Task: estimate the r2SCAN+D4 result for a S-for-Te substitution (STe) in K3TeH (Pm-3m) (1 out of 8).
Answer: substitutional energy 0.33 eV

Q: What does hybrid DFT (HSE06) give for the (1 1 0) face of GaNbO4 (I4_1md) (7.0 Å thick)?
A: The calculated minimum vertical band gap is 4.622 eV.